First-principles data

Ge1 O8 Si2 Sn1 (P1), biaxially strained by +2.4% in the (001) plane; PET-OMAD-S (machine-learned potential); elastic strain energy: 1.738 meV/atom; mean in-plane stress σ$_{∥}$ (positive = tensile): 0.735 GPa
Co1 Ni1 Ru1 Si6 (Imm2), ε$_{biax}$ = +1% in the (001) plane, all other strains zero; PET-OMat-S (machine-learned potential); elastic strain energy: 3.114 meV/atom; mean in-plane stress σ$_{∥}$ (positive = tensile): 3.528 GPa
Hf1 O8 Zr3 (Amm2), biaxially strained by -1% in the (001) plane; PBE; elastic strain energy: 4.358 meV/atom; mean in-plane stress σ$_{∥}$ (positive = tensile): -5.765 GPa
Al3 Pt1 Ru4 Ti2 (R3m), +3% axial strain in the [0001] direction; PET-OMat-S (machine-learned potential); elastic strain energy: 9.272 meV/atom; uniaxial stress σ (positive in tension): 6.840 GPa
Pb6S5Se (P-3m1), +3% biaxial strain in the (0001) plane; PBE; elastic strain energy: 11.33 meV/atom; mean in-plane stress σ$_{∥}$ (positive = tensile): 2.170 GPa
Li2 Nb1 O6 Ta1 (C2), +1% uniaxial deformation along [001], cell otherwise fixed; PBEsol; elastic strain energy: 0.192 meV/atom; uniaxial stress σ (positive in tension): 1.021 GPa
Mg3Zn2O5 (C2/m), +0.8% biaxial strain in the (001) plane; rigid-ion Morse (force field); elastic strain energy: 1.273 meV/atom; mean in-plane stress σ$_{∥}$ (positive = tensile): 2.668 GPa
Ga2 S1 Se1 (P$\bar{6}$m2), -0.8% axial strain in the [11$\bar{2}$0] direction; PBE+D3(BJ); elastic strain energy: 0.494 meV/atom; uniaxial stress σ (positive in tension): -0.752 GPa
SnPtS4 (P2/m), -1% biaxial strain in the (100) plane; PET-OMat-S+D3(BJ) (machine-learned potential); elastic strain energy: 2.185 meV/atom; mean in-plane stress σ$_{∥}$ (positive = tensile): -1.788 GPa
C1 Si1 (I$\bar{4}$m2), biaxially strained by -1% in the (001) plane; PBEsol (remark: doubtful); elastic strain energy: 2.072 meV/atom
Cd1 Hg1 S1 Se1 (P3m1), +0.75% axial strain in the [11$\bar{2}$0] direction; PBE; elastic strain energy: 0.157 meV/atom; uniaxial stress σ (positive in tension): 0.294 GPa
Cd7 S3 Se2 Te2 (Imm2), biaxially strained by -1% in the (010) plane; Stillinger-Weber (force field); elastic strain energy: 1.832 meV/atom; mean in-plane stress σ$_{∥}$ (positive = tensile): -1.056 GPa
Cd2 S1 Te1 (R3m), +1% axial strain in the [1$\bar{1}$00] direction; PBEsol; elastic strain energy: 0.294 meV/atom; uniaxial stress σ (positive in tension): 0.420 GPa
Ge1 N4 Si2 (Cc), -0.8% axial strain in the [100] direction; GFN1-xTB (tight binding); elastic strain energy: 0.358 meV/atom; uniaxial stress σ (positive in tension): -1.318 GPa
In1 P1, +1% axial strain in the [111] direction; Vashishta (force field); elastic strain energy: 0.752 meV/atom; uniaxial stress σ (positive in tension): 0.961 GPa
Ag2 S1 (Cmcm), biaxially strained by -0.5% in the (001) plane; PBEsol; elastic strain energy: 0.341 meV/atom; mean in-plane stress σ$_{∥}$ (positive = tensile): -0.542 GPa
Ba1 O9 Pb2 Zr3 (Amm2), +3% uniaxial deformation along [100], cell otherwise fixed; PBEsol; elastic strain energy: 9.812 meV/atom; uniaxial stress σ (positive in tension): 7.285 GPa
SrRuO3 (I4/mcm), -1% biaxial strain in the (001) plane; MACE-MPA-0 (machine-learned potential); elastic strain energy: 1.372 meV/atom; mean in-plane stress σ$_{∥}$ (positive = tensile): -1.768 GPa
Ge4 Mn1 Se2 Te3 (I4mm), -1% axial strain in the [001] direction; SevenNet-l3i5 (machine-learned potential); elastic strain energy: 0.408 meV/atom; uniaxial stress σ (positive in tension): -0.533 GPa
alpha2-Ti$_{3}$Al, +1% uniaxial deformation along [0001], cell otherwise fixed; PBEsol; elastic strain energy: 0.566 meV/atom; uniaxial stress σ (positive in tension): 2.284 GPa
Nb1 O6 Zr2 (I4/mmm), biaxially strained by +1.2% in the (110) plane; PET-OMat-S (machine-learned potential); elastic strain energy: 4.942 meV/atom; mean in-plane stress σ$_{∥}$ (positive = tensile): 6.101 GPa
S2 Se3 Te1 Zn6 (P3m1), under +3% shear between [0001] and [1$\bar{1}$00]; PBEsol; elastic strain energy: 1.457 meV/atom; stress in shear: 0.693 GPa
Si3Ge3N8 (Cc), +1.8% shear strain between [001] and [010]; SevenNet-l3i5 (machine-learned potential); elastic strain energy: 1.171 meV/atom; stress in shear: 1.782 GPa
O1-NiO$_{2}$, biaxially strained by -0.75% in the (0001) plane; PET-OMAD-S+D3(BJ) (machine-learned potential); elastic strain energy: 1.399 meV/atom; mean in-plane stress σ$_{∥}$ (positive = tensile): -3.117 GPa
CaCd2P2 (P-3m1), -0.8% uniaxial strain along [11-20]; MACE-MPA-0 (machine-learned potential); elastic strain energy: 0.391 meV/atom; uniaxial stress σ (positive in tension): -0.679 GPa
Cd2 Se3 Te1 Zn2 (Cm), biaxially strained by -1.5% in the (001) plane; Stillinger-Weber (force field); elastic strain energy: 4.131 meV/atom; mean in-plane stress σ$_{∥}$ (positive = tensile): -1.693 GPa
SnSi4Ge5 (I-4m2), +1% uniaxial strain along [001]; GFN1-xTB (tight binding); elastic strain energy: 0.506 meV/atom; uniaxial stress σ (positive in tension): 0.678 GPa
Ge7 Si5 (Cm), biaxially strained by -3.6% in the (001) plane; Tersoff (force field); elastic strain energy: 31.33 meV/atom; mean in-plane stress σ$_{∥}$ (positive = tensile): -6.708 GPa
Al2NP (R3m), -1.5% biaxial strain in the (0001) plane; LDA; elastic strain energy: 4.732 meV/atom; mean in-plane stress σ$_{∥}$ (positive = tensile): -3.582 GPa
Ba1 O3 Ti1 (Amm2), biaxially strained by -1% in the (001) plane; rigid-ion Morse (force field) (remark: doubtful); elastic strain energy: 2.833 meV/atom; mean in-plane stress σ$_{∥}$ (positive = tensile): -3.615 GPa
rutile TiO$_{2}$, biaxially strained by -0.75% in the (001) plane; GFN1-xTB (tight binding); elastic strain energy: 0.833 meV/atom; mean in-plane stress σ$_{∥}$ (positive = tensile): -1.916 GPa
As2 Nb3 P4 Ta3 (Cm), ε$_{biax}$ = -3% in the (001) plane, all other strains zero; PET-OMAD-S (machine-learned potential); elastic strain energy: 38.57 meV/atom; mean in-plane stress σ$_{∥}$ (positive = tensile): -13.88 GPa